Compound; Space group; System; Theory; Remark; Result
cation-codoped polar orthorhombic ZrO2 containing Mg (6.25% of cation sites) and Ta (12.5% of cation sites); -; zero external stress, one Zr26Ta4Mg2O64 SQS supercell, one domain, index 1 for the long axis and 3 for the polar axis, pointing along P relative to fluorite; DFT-LDA; not checked against measurements; "piezoelectric constant d33 -3.4 pm/V; piezoelectric constant d31 -1.7 pm/V; piezoelectric constant d32 -2.7 pm/V; piezoelectric constant d15 -2.0 pm/V; piezoelectric constant d24 9.9 pm/V; piezoelectric constant d33,f of a clamped film (along c) -4.93 pm/V"
Ru(C2H5)Cp(CO)2 adsorbed on Ru(10-15) precovered with 8.9 O per nm²; -; 1.69 nm² surface supercell; RPBE//rev-vdW-DF2; "the same calculation in rev-vdW-DF2 missed its lab check on clean surfaces; the layer rearranges into a higher form than its reference, and a lower one may exist; the layer has a lower arrangement that the search missed; the search may have missed a lower arrangement of the layer"; adsorption energy (negative if bound) -0.10 eV
α-quartz SiO2(0001) with 9.7 geminal silanols per nm²; -; one impact of a neutral 50 eV Ar atom, incident along the normal, aimed at a point 0.1 Å from the highest Si atom, on a line that passes 1.36 Å from O at the top and 1.42 Å from O 0.2 Å below the top, slab at 0 K, depths below the host's highest atom, negative above it; r²SCAN molecular dynamics; "the total energy wasn't well conserved; one trajectory, not a mean"; "kinetic energy of the projectile (at 0.8 fs) 50.01 eV; kinetic energy of the projectile (at 5 fs) 49.78 eV; kinetic energy of the projectile (at 9.2 fs) 48.06 eV; kinetic energy of the projectile (at 13.5 fs) 40.78 eV; kinetic energy of the projectile (at 19 fs) 19.92 eV; kinetic energy of the projectile (at 21.1 fs) 9.45 eV"
3C-CSi; F-43m; vacancy-hydrogen pair (V_C–H_i), 3C polytype, charge +3, nearly C3v symmetry, atom: the defect's H, with 2 Si as neighbours; r2SCAN meta-GGA; the H fills the vacancy; bond angle Si-H-Si 117 degrees
vapor-phase conversion of Ta(CH3)3Cl2 to Ta(N(CH3)2)(CH3)3Cl by ligand exchange with SiH3N(CH3)2 (byproduct SiH3Cl); -; -; ωB97X-D3(BJ); -; "activation entropy at 298 K and 1 bar (from separated reactants, singlet path) -220.9 J/(mol K); zero-point contribution to the activation enthalpy (from separated reactants, singlet path) 12.5 kJ/mol"
unpassivated Al(111) surface; -; reaction WCl5 → WCl4* + Cl* (dissociative adsorption), surface cell area 1.10 nm²; transition-state theory on r²SCAN+rVV10; this method missed its lab check on barriers; "log10 of the rate constant of crossing the barrier in s⁻¹ (from the adsorbed state, 100 °C) 11.0; log10 of the rate constant of crossing the barrier in s⁻¹ (from the adsorbed state, 200 °C) 11.4; log10 of the rate constant of crossing the barrier in s⁻¹ (from the adsorbed state, 300 °C) 11.7; log10 of the rate constant of crossing the barrier in s⁻¹ (from the adsorbed state, 400 °C) 11.9"
amorphous Cu50Ta50 with one Cu atom replaced by V; -; average over sites; PBEsol on r²SCAN geometries; "not checked against measurements; a learned potential made the glass; only 2 sites gave a value"; substitution energy (against bulk V and bulk Cu) 0.24 eV
metathesis reaction IrHF5 + AlH3 → IrH2F4 + AlH2F in the gas phase; -; -; PW6B95-D3(BJ)//ωB97X-D3(BJ); "not checked against measurements; strong spin-orbit coupling is left out"; transition-state enthalpy at 298 K (relative to the separated reactants, quartet path, step 1 of 2) -285.5 kJ/mol
gas-phase ligand transfer Nb(N(CH3)2)5 + SiH2Cl2 -> Nb(N(CH3)2)4Cl + SiH2ClN(CH3)2; -; -; r²SCAN-D4//ωB97X-D3(BJ); not checked against measurements; activation enthalpy at 298 K (from separated reactants, singlet path) 21.4 kJ/mol
O-site vacancy in 2:1 In:Al amorphous oxide (cation atomic ratio); -; average over sites; HSE06 + transition-state theory with r²SCAN prefactors; "a learned potential made the glass; not checked against measurements"; "log10 of the lowest-barrier hop's rate per second (charge +2, the vacancy moves, at 100 °C) 5.2; log10 of the lowest-barrier hop's rate per second (charge +2, the vacancy moves, at 250 °C) 7.5"
formation of ScBr2* and Br* from ScBr3* on the Al/Sc-terminated Al3Sc(111) slab with CH3CH(CH2)CH3 preadsorbed at a surface density of 3.4 nm⁻²; -; 1.16 nm² surface supercell; rev-vdW-DF2; "this method missed its lab check on clean surfaces' barriers; the layer rearranges into a higher form than its reference, and a lower one may exist; the barrier may be too high, as the path starts above the reactants' lowest state; the saddle has no imaginary mode on a rigid slab"; activation barrier from the adsorbed reactant 0.58 eV
bare Pd(111); -; ordered monolayer of the carboxylic acid C11H5F17O2 (R-COOH → RCOO* + ½ H2, R = 1H,1H,2H,2H-perfluorodecyl), 3.81 molecules per nm², 1 per cell; optB88-vdW on rev-vdW-DF2 geometries; "not checked against measurements; r2SCAN+rVV10's magnetism here may be an artefact; noisy by about 0.05 eV"; work function of the uncoated surface 5.58 eV